DFT results

CsK2P in Fm-3m
functional: DFT-PBEsol
effective mass of electrons: 0.17 mₑ

Cs3RbAs4H4 in P1
functional: DFT-r2SCAN
effective mass of electrons: 0.46 mₑ

SrYAgTe3 in Cmcm
functional: DFT-PBEsol
effective mass of electrons: 0.68 mₑ

KMgAsCl6 in P312
functional: DFT-r2SCAN
effective mass of electrons: 1.54 mₑ

CaZn7S5Se3 in P3m1
functional: AM05
effective mass of electrons: 0.17 mₑ

Zn2Pb3S3Se2 in R-3m
functional: DFT-r2SCAN
effective mass of electrons: 0.21 mₑ

Sc3AsS2Se4 in Cm
functional: BEEF-vdW
effective mass of electrons: 0.88 mₑ

Cd4Zn2Se2TeS3 in P1
functional: DFT-r2SCAN
effective mass of electrons: 0.14 mₑ

Cs2PdS2 in Immm
functional: DFT-r2SCAN
remark: doubtful
effective mass of electrons: 1.43 mₑ

MgIn2GeO6 in R-3
functional: BLYP
effective mass of electrons: 0.25 mₑ

In3Al2P2As3 in Imm2
functional: MS0
effective mass of electrons: 0.09 mₑ

Na2Li2SnO4 in C2/m
functional: DFT-PBEsol
effective mass of electrons: 0.38 mₑ

MgGa2Se3Te in P1
functional: DFT-PBEsol
effective mass of electrons: 0.16 mₑ

CdMg3SeTe3 in Amm2
functional: HSE03
effective mass of electrons: 0.18 mₑ

Sn2CN4 in Aea2
functional: AM05
effective mass of electrons: 0.60 mₑ

GeAlSbSe in P3m1
functional: r2SCAN+rVV10
remark: doubtful
effective mass of electrons: 0.15 mₑ

MgSnS2 in P63mc
functional: r2SCAN+rVV10
effective mass of electrons: 0.43 mₑ

In7P3As4 in R3m
functional: DFT-HSE06
effective mass of electrons: 0.04 mₑ

Ca5OSe4 in I-4m2
functional: DFT-r2SCAN
effective mass of electrons: 1.11 mₑ

PbLaO2F in P21/m
functional: DFT (LDA)
remark: doubtful
effective mass of electrons: 0.89 mₑ

In4Ga2AsP3Sb2 in P1
functional: DFT-HSE06
effective mass of electrons: 0.06 mₑ

KBrF2 in P63/mmc
functional: TASK
effective mass of electrons: 1.92 mₑ

Sc2InAl3N6 in P3m1
functional: DFT-PBEsol
effective mass of electrons: 0.51 mₑ

Ag2Al2TeS3 in C2
functional: DFT-r2SCAN
effective mass of electrons: 0.23 mₑ